DFT results

α-quartz SiO2(0001) slab at a geminal hydroxyl coverage of 9.7 OH/nm², etch step (*O)Si(OH)3 + H2O(g) + NH3(g) → *OH + NH3(g) + Si(OH)4(g) (H2O breaking the last Si-O back bond, with NH3 as the proton's relay; once the site has reacted with 1 H2O), simulation cell of 1.44 nm²; RPBE//r²SCAN+rVV10 (remark: not checked against measurements; other bonds change too); net energy change from isolated reactants to isolated products -0.14 eV; reaction energy from separated reactants to adsorbed products -0.49 eV; E(both gaseous products desorbed) − E(both adsorbed) 0.35 eV
formation of cyclo[C(CHCH2)CHCHCHCHCH]* and H* from cyclo[C(CHCH3)CHCHCHCHCH]* on the Ru(10-11) facet; rev-vdW-DF2 (remark: not checked against measurements); reaction energy relative to isolated adsorbed species, without coadsorbate interactions -0.55 eV
reaction Mo(EtCp)2* + O* → Mo(cyclo[C(CHCH3)CHCHCHCH])(EtCp)* + OH* on Mo(110); rev-vdW-DF2 (remark: this method puts whole depositions too far uphill); reaction energy relative to isolated adsorbed species, without coadsorbate interactions 0.55 eV